## CrWF6 (R-3)
r2SCAN+rVV10 fit to orders results
Dsw (energy-mapping method): 45 meV Å²